First-principles data

Calculations on As on B's site next to C on As's site in cubic BAs in F-43m (charge -1, C3v symmetry, local vibrational mode: the 4th highest of 4, 2-fold degenerate, in a phonon gap) with r²SCAN (remark: the cell may be too small; may depend on the cell's size and k-points) yield a KE(defect C)/KE(mode) of 0.28, a largest single-atom fractional contribution to the mode kinetic energy among the 3 B neighbors 1.64 Å away from the C of the defect of 0.18, a mode KE fraction on one B at 1.64 Å from defect C (2nd highest of 3 values) of 0.18 and a 3rd largest fractional contribution to the mode kinetic energy among the 3 B neighbors 1.64 Å away from the C of the defect of 0.18.